Computed values

crystal  symmetry  case  functional  remark  result
CdSm2Y  P4mm  -  PBEsol+SOC  -  D(E) averaged from about 0.2 eV below to about 0.2 eV above EF 4.433 states/eV per atom; maximum atom-resolved spin moment 5.680 Bohr magnetons; largest orbital moment magnitude on any atom 1.673 Bohr magnetons
SnCoAg2  P63/mmc, no. 194  fixed Mg2CoSn cell  HSE06  doubtful: the run may have ended in a false, metastable or unconverged electronic or spin state  D(E) averaged from about 0.2 eV below to about 0.2 eV above EF 0.273 states/eV per atom; degree of spin polarisation around EF -12.34 %; maximum atom-resolved spin moment 1.869 Bohr magnetons
In2BNAs2  Cm, no. 8  fixed In2BNP2 cell  PBEsol  -  D(E) averaged from about 0.2 eV below to about 0.2 eV above EF 0.099 states/eV per atom
Ti2HfN2  Immm, no. 71  10 GPa  HSE06  -  D(E) averaged from about 0.2 eV below to about 0.2 eV above EF 0.291 states/eV per atom
YCa2S3  P-3m1, no. 164  -  r2SCAN  -  D(E) averaged from about 0.2 eV below to about 0.2 eV above EF 0.220 states/eV per atom; isotropically averaged Drude plasma energy 3.426 eV; intraband plasma frequency ωp (E ∥ ab) 4.042 eV; Drude plasma energy ħω_p along the c axis 1.591 eV; product of resistivity and electron mean free path, averaged over directions 28.62 10⁻¹⁶ Ω m²; basal-plane ρλ 20.62 10⁻¹⁶ Ω m²
In2GaBBi2Sb2  Pmm2  -  PBEsol  -  D(E) averaged from about 0.2 eV below to about 0.2 eV above EF 0.141 states/eV per atom; isotropic shear modulus μ (Hill approximation) 20.02 GPa; Hill-averaged Young's modulus 52.58 GPa; Poisson's ratio (Voigt–Reuss–Hill average) 0.313; longitudinal acoustic velocity (polycrystalline average) 3.303 km s⁻¹; transverse sound velocity vt of the polycrystalline aggregate 1.722 km s⁻¹
TaN  P-62m, no. 189  biaxial ε∥ = +1.6%, (0001) plane  r2SCAN+D3(BJ)+SOC  -  D(E) averaged from about 0.2 eV below to about 0.2 eV above EF 0.090 states/eV per atom; ΔE vs. the undeformed cell 12.70 meV atom⁻¹; mean in-plane normal stress in the tension-positive convention 11.10 GPa
Ru2Al3  I4/mmm  +1% uniaxial strain along [100]  PBEsol  -  D(E) averaged from about 0.2 eV below to about 0.2 eV above EF 0.276 states/eV per atom; ΔE vs. the undeformed cell 1.080 meV atom⁻¹; uniaxial stress (tension positive) 2.614 GPa